Calculated properties

A substitutional Tc impurity at the In site in c-In<sub>2</sub>O<sub>3</sub> (charge +2, spin 1, on the In site with 6 O at a mean 2.19 Å, about C2 symmetry, nucleus: In with 6 O at 2.10 to 2.32 Å, 3.87 Å from the atom with the most spin, mean of 2 alike) was studied in HSE06 (remark: the isotropic part lacks core polarization), where its smallest-magnitude principal value of the ¹¹⁵In hyperfine tensor equals 9.82 MHz, its ¹¹⁵In A-tensor principal component (middle in magnitude) equals 10.1 MHz and its ¹¹⁵In HFC tensor principal value of greatest magnitude equals 11.2 MHz. Ir<sub>i</sub> diffusion in Ta<sub>4</sub>N<sub>5</sub> (#87) was studied in r2SCAN (remark: not checked against measurements), where its energy barrier for migration parallel to [001] equals 4.26 eV, its upper bound on the 3D migration barrier equals 4.44 eV and its solution energy at the highest saddle point, relative to bulk Ir equals 8.72 eV. monoclinic ZrO<sub>2</sub> (P21/c) missing 3.12% of its O atoms, with the resulting vacancies uncompensated (clamped to the polar phase's (111) plane at +2% biaxial strain, in its own lowest orientation, Zr32O62 cell) was studied in r2SCAN (remark: not checked against measurements), where its film energy relative to the polar orthorhombic phase (Pca2_1) film equals -9.5 meV per formula unit. The O atom (of those within 4 Å) whose 1s level changes most at an O vacancy holding one H (charge -1; with two electrons trapped on metals) in amorphous InGaZnO4 of low density (4.75 g/cm³) was studied in LAK ΔSCF on r2SCAN geometries (remark: not checked against measurements; a learned potential made the glass; without the cell's charged background, about 0.2 eV higher per unit of positive charge; most sites may ionize in a larger cell; some sites aren't minima in HSE06; some sites include a lasting rearrangement of the glass; most sites are probably less stable than at charge +1), where its avg. ΔBE(O 1s) (26 sites, vs. mean O BE of the defect-free film) equals -0.64 eV, its O 1s core-level binding energy shift relative to the O average in the defect-free film (minimum over 26 sites) equals -1.40 eV, its O 1s BE shift vs. the defect-free film's O mean (highest of 26 sites) equals 0.18 eV, its average O 1s BE shift for the 3 sites with 2 In and 1 Ga nearest neighbors (vs. the O mean in the defect-free film) equals -0.41 eV and its site-averaged O 1s CLS in 2 In + 1 Ga + 1 Zn coordination (3 sites, site BE minus mean O BE in the defect-free film) equals -0.51 eV. Within HSE06, an O vacancy with added 2 H near the interface of amorphous ZrO2 on amorphous Al2O3 (0.1 Å into the amorphous Al2O3 from interface 1) (remark: one site in one model; this method missed its lab check) is found to have an isotropic Zr-91 hyperfine coupling constant of the atom with the largest spin density, charge state +1 of 47.9 MHz. Within rev-vdW-DF2, the band of the antisymmetric C-H stretch of CH3 bonded to Si (6 modes per cell) at the reacting site after the step SiMe3(NMe2) → SiMe3* + NMe2* on clean GaAs(110) slab (1.4 nm² cell) (remark: the product may have lower forms) is found to have a harmonic freq. (intensity-weighted avg.) of 3002 cm^-1. Within rev-vdW-DF2, a bilayer of SnSSe (S-Sn-Se from the bottom) on ZrS2 in AbC AcB stacking (sites lettered from the bottom, anions in capitals, strained to a common lattice) (remark: not checked against measurements) is found to have a calculated E<sub>g</sub> of 0.76 eV. Within ωB97X-D3(BJ), the first-order saddle point on the gas-phase ligand-exchange pathway from SiH<sub>3</sub>N(CH<sub>3</sub>)<sub>2</sub> + SiCl(CH<sub>3</sub>)<sub>3</sub> to SiH<sub>2</sub>ClN(CH<sub>3</sub>)<sub>2</sub> + SiH(CH<sub>3</sub>)<sub>3</sub> (singlet path) is found to have an imaginary frequency magnitude of 148 cm^-1, a bond length d_Si–Si of the additional intermolecular bond between the reactants of 2.96 angstrom, a Si-Si Mayer index, additional bond between the reaction partners of 0.17 and a net charge of the first reactant fragment from Hirshfeld population analysis of 0.10 e. An O atom (bonded to 3 In and 1 Zn; 2.62 Å from the defect) at an O vacancy holding two H (charge +2; as one H on metal and a hydroxyl; the missing O was bonded to 4 In; nearest metals In at 2.1 Å, In at 2.3 Å, In at 2.3 Å, In at 2.6 Å and Ga at 3.5 Å) in amorphous In-Ga-Zn oxide (In:Ga:Zn = 3:1:2) was studied in LAK on r2SCAN geometries (remark: such values missed their lab check; a learned potential made the glass), where its ¹⁷O NMR quadrupolar coupling parameter C_Q equals -2.97 MHz. Within rev-vdW-DF2, CF<sub>3</sub>CCHC(CF<sub>2</sub>)O(ads) → CF<sub>2</sub>CCHC(CF<sub>2</sub>)O(ads) + F(ads) on Al/Cu-terminated θ-CuAl<sub>2</sub>(101) is found to have a length of the breaking C-F bond in the transition state of 1.62 angstrom, a ν<sub>imag</sub> of the transition state (magnitude, slab frozen) of 180 cm^-1, a transition-state net Bader charge of the adsorbate of -2.99 e and a ZPE correction to the forward barrier of -0.03 eV. H<sub>3</sub>PO<sub>4</sub> attack on an In(OH)F(H<sub>2</sub>O)-NHIn(OH)<sub>2</sub>(H<sub>2</sub>O) cluster representing InN with In–N bond rupture in aqueous medium (3 further explicit waters, etchant at 1 mol/L, a path on which the metal first binds the new group) was studied in PBE0-D3(BJ)/SMD//B3LYP-D4 (remark: this method missed its lab check; the metal has fewer neighbors than in many solids, so may react far more easily than its film; the metal may hold too few waters; ωB97M-V's barriers on metals are below measured ones; forms with a further bridge, which can be much lower, were left out), where its free energy of activation ΔG<sub>act</sub> (25 °C, max. rise from reactants or any prior minimum, even off-path) equals 74.5 kJ/mol and its base-10 logarithm of the per-bond Eyring rate in s⁻¹ at 25 °C and an etchant concentration of 1 mol L⁻¹ equals -0.3. Within PBE0-D3(BJ)/SMD//B3LYP-D4 with no outer waters, the aqueous conversion of [La(C2H4NO2)(OH)(H2O)7]⁺ (tricapped trigonal prismatic, singlet, ligand bound by 1 carboxyl O) to [La(C2H4NO2)(OH)(H2O)6]⁺ (dodecahedral, singlet, ligand bound by 1 carboxyl O) (balanced by liquid water; ligand, in any protonation state: glycinate) (remark: not checked against measurements) is found to have a standard Gibbs free energy change at 25 °C of -3.9 kJ/mol. C diffusion along the coincidence interface of Ru(0001) with Si-terminated 3C-SiC(111) (matched at 4:3 surface cells, rotated by 30°, SiC strained by 1.4% and 1.4%) was studied in r2SCAN (remark: this method missed its lab check; an idealized interface), where its relative energy of substitutional C, referenced to the most stable C state there equals 1.24 eV and its relative energy of interstitial C, referenced to the most stable C state there equals 0.00 eV. Within PBEsol ΔSCF on r2SCAN+rVV10 geometries, a C atom (in C8H21N2Sn; bonded to 3 H and N; one of 4 alike) of the adsorbed product of the step O-H* + Sn(tBu)(NMe2)3 → O-Sn(tBu)(NMe2)2* + HNMe2 on α-cristobalite SiO2(101) with 4.9 single silanols per nm² (coverage 0.61 per nm²) (remark: not checked against measurements; the product may have lower forms) is found to have a core-level C 1s binding-energy shift (relative to C bonded to 3 H and N in gaseous Sn(tBu)(NMe2)3) of 0.48 eV. Within B3LYP-D4/C-PCM, the fourth transition state in the aqueous cleavage of the Si-N bond of Si(OSiH3)(NH2)2-NHSiH3 (a cluster model of silicon oxynitride) by two HF (3 further explicit waters, etchant at 1 mol/L, its parts already together, associative path; at this point: 2 H transfers) is found to have a Si–N distance to the leaving group of 1.783 angstrom and an imaginary frequency magnitude of 574 cm^-1. Within r2SCAN+rVV10, W(NtBu)2(NMe2)2 adsorbed on bare Ta(110) (coverage 0.81 per nm², intact) (remark: this method missed its lab check; at best metastable, as a reacted form is lower in r2SCAN+rVV10) is found to have an energy of adsorption, negative when adsorption is favorable of -5.20 eV. a shorted capacitor of tetragonal (P42/nmc) ZrO2 (100) between O-ended IrO2(100) electrodes (8 cation planes thick, clamped to the polar phase's lattice, pseudocubic indices, fourfold axis in the plane along the polar phase's long axis, rutile IrO2 strained to fit the film, single domain) was studied in RPBE on r2SCAN+rVV10 geometries (remark: not checked against measurements), where its absolute value of the out-of-plane field E<sub>z</sub> in the film equals 0.0 MV/cm. Within PBEsol on HSE06 geometries, an O vacancy (charge +2; 2.5 Å into the amorphous SiO2 from the interface at the C face (000-1) of 4H-SiC; nearest its centre are Si at 2.1 Å, O at 2.2 Å and O at 2.6 Å) in a stack of SiO<sub>2</sub>/4H-SiC (polar faces) (remark: atoms' shifts narrowly missed their lab check; one small model of the interface; atoms move off their sites) is found to have an O 1s ΔBE due to the defect (initial state, single atom, r = 3.0 Å from the defect centre) of 1.99 eV, an O 1s ΔBE due to the defect (initial state, single atom, r = 3.1 Å from the defect centre) of 0.97 eV, an O 1s ΔBE due to the defect (initial state, single atom, r = 3.2 Å from the defect centre) of 0.82 eV, a C 1s ΔBE due to the defect (initial state, single atom, r = 3.2 Å from the defect centre) of 1.27 eV, a Si 2p ΔBE due to the defect (initial state, single atom, r = 3.3 Å from the defect centre) of 0.90 eV and an O 1s ΔBE due to the defect (initial state, single atom, r = 3.3 Å from the defect centre) of 1.42 eV. Within LC-ωPBE-D3(BJ)/SMD//B3LYP-D4, OH⁻-mediated Cd–Te bond scission in the CdTe model cluster Cd(OH)(H<sub>2</sub>O)<sub>2</sub>-TeH in water (3 further explicit waters, etchant at 1 mol/L, hydrolysis) (remark: this method missed its lab check; a structure keeps a stray imaginary mode; includes the metal's uptake of water; the metal may hold too few waters) is found to have a reactant-complex free energy at 25 °C, referenced to the free reactants of -11.0 kJ/mol, a ΔG(separated reactants → TS) at 25 °C for Cd–Te rupture of 41.5 kJ/mol and a G(product complex) − G(separated reactants) at 25 °C of 34.6 kJ/mol. Within HSE06, a substitutional Fe impurity at the Ga site adjacent to a substitutional As impurity at the N site in wurtzite GaN (charge 0, spin 5/2, about C3v symmetry, nucleus: Ga with 4 N at 1.94 to 1.96 Å, 3.22 Å from the atom with the most spin, mean of 6 alike) is found to have a C<sub>Q</sub>(⁶⁹Ga) of 5.42 MHz, a η<sub>Q</sub> of 0.45, a spin density integrated over the atom's Voronoi cell of 0.008 electrons, an integrated s spin density inside the atomic PAW sphere of 0.002 electrons, an atomic p spin population ρ<sub>p</sub> (PAW sphere) of 0.004 electrons and a N<sub>d</sub>↑ − N<sub>d</sub>↓ in the atom's PAW sphere of 0.004 electrons. Within RPBE on rescaled r2SCAN geometries, a freestanding [001]-oriented nanowire, 0.48 nm in diameter, of TiSi (#62) (6 atoms per repeat, as Ti3Si3, in a competing spin state with moments of up to 0.64 μB that sum to 1.71 μB) (remark: partly reconstructed from the ideal cut; functionals differ widely on its moments) is found to have an energy per 6-atom cell relative to the spin state with moments of up to 0.56 μB summing to 1.02 μB of 0.026 eV. the gas-phase reaction Ru(dmpd)2 + Si(NH2)4 → Ru(dmpd)(NH2) + Si(NH2)3(CH(C(CH2)(CH3))2) (second reactant: a molecular model of an amino group; surface modeled: silicon nitride; dmpd: 2,4-dimethylpentadienyl) was studied in ωB97X-D3(BJ) (remark: another of the model's groups binds in the highest saddle, which may lie too low), where its Δ‡S at 298 K and 1 bar (singlet PES, referenced to separated reactants) equals -188.3 J/(mol K) and its ZPE contribution to ΔH‡ relative to the separated reactants on the singlet surface equals 6.7 kJ/mol. A C atom (in C2H6In; bonded to 3 H and In; one of 2 alike) of the adsorbed product of the step O-H* + InMe3 → O-InMe2* + CH4 on TiN(111) covered by 2/3 ML O + 1/3 ML OH, both on the N sites that continue the bulk lattice (coverage 1.08 per nm²) was studied in r2SCAN on r2SCAN+rVV10 geometries (remark: an idealized termination; the product may have lower forms), where its ground-state Bader charge of C equals -0.39 e. Within ωB97M-V//r2SCAN+rVV10, the reaction GaH(g) + H* → GaH2* (insertion in a surface bond) at a surface N atom on H-passivated AlN(000-1) (H on three top atoms in four, 1.00 nm² cell) (remark: not checked against measurements) is found to have an energy of adsorption before reaction, with negative values for bound states of -1.41 eV and a ΔE<sub>rxn</sub> from the separated reactants to the product of -1.56 eV. Within r2SCAN, Mg at the Σ7 (0001) twist grain boundary in hcp Ru (substituting on the most open Ru site, one solute atom per 1.33 nm²) (remark: this method missed its lab check) is found to have a solute segregation energy, referenced to a substitutional site in bulk Ru (negative values favour segregation) of -0.71 eV. Within harmonic transition-state theory on RPBE//rev-vdW-DF2, the reaction CH3C(CH3)C(CH3)CH3* → CH3C(CH2)C(CH3)CH3* + H* on Al/Ru-terminated RuAl(110) (remark: the reactant is unbound in this method, so this means little) is found to have a log₁₀ of the forward rate constant k<sub>f</sub> (s⁻¹) at 200 °C of 8.8, a log₁₀ of the forward rate constant k<sub>f</sub> (s⁻¹) at 300 °C of 9.4 and a log₁₀ of the forward rate constant k<sub>f</sub> (s⁻¹) at 400 °C of 9.8. Within harmonic transition-state theory on RPBE//rev-vdW-DF2, the transfer of one chlorine atom from AlCl3* to the surface, leaving AlCl2*, on Al/Co-terminated CoAl(110) at an initial coverage of 14.3 Al* per nm² (cell cross-section 0.91 nm^2) (remark: may be too fast, as any rise to the separated fragments isn't counted) is found to have a log₁₀ of the forward rate constant k<sub>f</sub> (s⁻¹) at 200 °C of 11.4, a log₁₀ of the forward rate constant k<sub>f</sub> (s⁻¹) at 300 °C of 11.7, a log₁₀ of the forward rate constant k<sub>f</sub> (s⁻¹) at 400 °C of 11.8 and a reactive sticking coefficient at 300 °C (log10) of 0.0. a free-standing (001) film of 10 cation layers cut from rutile (P42/mnm) GeO2 (2×2 cell, with 4 HF taken up on each face per 78 Å² cell) was studied in one-shot HSE06 on r2SCAN+rVV10 orbitals and geometries (remark: not checked against measurements; sensitive to the arrangement of H; the k-mesh can miss a band edge), where its electron affinity from the bulk CBM, averaged over both surfaces equals 4.91 eV. the transition state of the gas-phase protolysis WO2Cl2 + CH3CH(CH3)OH → WO2(CH3CH(CH3)O)Cl + HCl (singlet path) was studied in ωB97X-D3(BJ), where its r(H–Cl) for the bond being formed equals 1.46 angstrom and its Mayer bond order between the bond-forming H and Cl atoms equals 0.64. cyclo[CH<sub>2</sub>CH<sub>2</sub>CH<sub>2</sub>CH<sub>2</sub>CH<sub>2</sub>](ads) on Ti<sub>5</sub>Si<sub>3</sub>(0001), Si/Ti-terminated was studied in r2SCAN+rVV10//rev-vdW-DF2 (remark: the same calculation in rev-vdW-DF2 missed its lab check; run without spin, with rev-vdW-DF2's change with spin added; the program warned about an electronic state), where its E<sub>ad</sub> (negative = bound) equals -0.73 eV and its formation energy referenced to gas-phase CH<sub>4</sub> and H<sub>2</sub> equals 3.20 eV. Within r2SCAN + T-matrix and Boltzmann transport, a substitutional Ge impurity at the Al site in B3 AlSb (charge -1, Ge relaxed off the site, like an interstitial beside a vacancy, no free-carrier scattering, 1e20 defects/cm³) (remark: this method missed its lab check on dopants that give free carriers; the defect's scattering is probably a little low) is found to have a 300 K lattice thermal conductivity with phonon MFPs boundary-limited to 20 nm of 3.82 W/m-K, a 300 K lattice thermal conductivity with phonon MFPs boundary-limited to 100 nm of 6.75 W/m-K and a 300 K lattice thermal conductivity with phonon MFPs boundary-limited to 1000 nm of 11.0 W/m-K. CH3C(O)2CHC(CH3)O adsorbed on Ir(100) was studied in rev-vdW-DF2, where its Bader net charge Q<sub>ads</sub> equals -1.35 e, its work function change upon adsorption at one adsorbate per 1.19 nm² equals -0.73 eV and its highest harmonic wavenumber of the adsorbate equals 3086 cm^-1.